When MgFeNi2C in P4/mmm (-1.5% uniaxial strain along [100]) is calculated with PBEsol+SOC, the near-Fermi-level density of states (DOS, window half-width ≈ 0.2 eV) is 0.478 states/eV per atom, the largest on-site spin moment is 0.374 Bohr magnetons and the magnitude of the largest atomic orbital magnetic moment is 0.035 Bohr magnetons.

We ran mTASK on Fe2CoPtNi2 in P4mm (-1.6% biaxial strain in the (110) plane) and found that its near-Fermi-level density of states (DOS, window half-width ≈ 0.2 eV) is 0.762 states/eV per atom, its electron spin polarization in an energy window around E<sub>F</sub> is -66.40 % and its largest on-site spin moment is 3.223 Bohr magnetons.

When Ru<sub>2</sub>CoAl<sub>3</sub> in Cmmm, no. 65 is calculated with HSE06 hybrid DFT, the near-Fermi-level density of states (DOS, window half-width ≈ 0.2 eV) is 0.287 states/eV per atom, the G<sub>Hill</sub> is 136.3 GPa, the isotropic Young's modulus in the Voigt–Reuss–Hill (VRH) scheme is 337.1 GPa, the Poisson's ratio (Voigt–Reuss–Hill average) is 0.237, the longitudinal wave velocity of the polycrystalline aggregate is 7.247 km/s and the transverse acoustic velocity v<sub>T</sub> in polycrystalline form is 4.254 km/s.

When BaHgBiH in P4/nmm, no. 129 is calculated with DFT-LDA, the near-Fermi-level density of states (DOS, window half-width ≈ 0.2 eV) is 0.172 states/eV per atom, the G<sub>Hill</sub> is 26.37 GPa, the isotropic Young's modulus in the Voigt–Reuss–Hill (VRH) scheme is 67.19 GPa, the single-crystal elastic constant C11 is 89.49 GPa, the single-crystal elastic constant C12 is 26.73 GPa and the single-crystal elastic constant C13 is 35.41 GPa.

When Ir2Rh in Immm is calculated with r2SCAN meta-GGA, the near-Fermi-level density of states (DOS, window half-width ≈ 0.2 eV) is 0.962 states/eV per atom, the Fermi velocity averaged over the Fermi surface is 5.573 10⁵ m/s, the G<sub>Hill</sub> is 211.9 GPa, the isotropic Young's modulus in the Voigt–Reuss–Hill (VRH) scheme is 528.2 GPa, the Poisson's ratio (Voigt–Reuss–Hill average) is 0.247 and the longitudinal wave velocity of the polycrystalline aggregate is 5.738 km/s.

We ran HSE06 hybrid DFT on Ba<sub>2</sub>ZnCd<sub>3</sub>Ge<sub>4</sub> in C222, no. 21 (on the lattice of Ba2MgCd3Ge4) (remark: doubtful) and found that its near-Fermi-level density of states (DOS, window half-width ≈ 0.2 eV) is 0.243 states/eV per atom.

We ran GGA-PBEsol on ScInZr2N4 in Cmmm and found that its near-Fermi-level density of states (DOS, window half-width ≈ 0.2 eV) is 0.236 states/eV per atom, its G<sub>Hill</sub> is 137.7 GPa, its isotropic Young's modulus in the Voigt–Reuss–Hill (VRH) scheme is 344.6 GPa, its Poisson's ratio (Voigt–Reuss–Hill average) is 0.251, its longitudinal wave velocity of the polycrystalline aggregate is 7.706 km/s and its transverse acoustic velocity v<sub>T</sub> in polycrystalline form is 4.441 km/s.

We ran TM on ZrTiAg in I4mm, no. 107 (+2% uniaxial strain along [100], other dimensions held) and found that its near-Fermi-level density of states (DOS, window half-width ≈ 0.2 eV) is 0.627 states/eV per atom, its Fermi velocity averaged over the Fermi surface is 3.334 10⁵ m/s, its strain energy is 3.483 meV atom⁻¹ and its uniaxial stress (tension positive) is 3.355 GPa.

We ran r2SCAN meta-GGA on RuAl<sub>2</sub> in Cmcm, no. 63 and found that its near-Fermi-level density of states (DOS, window half-width ≈ 0.2 eV) is 0.326 states/eV per atom, its G<sub>Hill</sub> is 101.6 GPa, its isotropic Young's modulus in the Voigt–Reuss–Hill (VRH) scheme is 256.8 GPa, its relative total energy (I4/mmm phase taken as zero) is 65.31 meV atom⁻¹, its Poisson's ratio (Voigt–Reuss–Hill average) is 0.264 and its longitudinal wave velocity of the polycrystalline aggregate is 7.120 km/s.

When dinickel boride (Ni<sub>2</sub>B) in I4/mcm, no. 140 (+2.4% uniaxial strain along [001], other dimensions held) is calculated with TPSS, the near-Fermi-level density of states (DOS, window half-width ≈ 0.2 eV) is 0.596 states/eV per atom.

We ran GFN1-xTB (tight binding) on NbTiMoS<sub>6</sub> in P3m1, no. 156 (remark: doubtful: it relaxed to a cell whose proportions differ from the given one's by over 8%) and found that its near-Fermi-level density of states (DOS, window half-width ≈ 0.2 eV) is 0.848 states/eV per atom.

When La4SnSe3 in I4/mmm is calculated with r2SCAN+SOC, the near-Fermi-level density of states (DOS, window half-width ≈ 0.2 eV) is 0.438 states/eV per atom.